r²SCAN run on Ti6TaMoCu4 (#139) (remark: doubtful: the cell and its end members may not have kept one structure) finished: Ti3MoCu2–Ti3TaCu2 mixing energy (P4/mmm endmembers as reference) = 30.83 meV per atom